First-principles data

compound & symmetry & system & theory & result \\
\hline
YLi3 & Fm-3m & - & SevenNet-0 (machine-learned potential) & speed of sound (longitudinal, polycrystalline) 4.259 km/s; transverse acoustic velocity v$_{T}$ in polycrystalline form 2.157 km/s; elastic Debye temperature θ$_{D}$ 250.7 K \\
tantala (Ta$_{2}$O$_{5}$) & Cmmm & (001) plane strained biaxially by +1.5% & RPBE & directional harmonic mean hole mass ⟨1/m$_{h}$*⟩⁻¹ 2.177 m_0 \\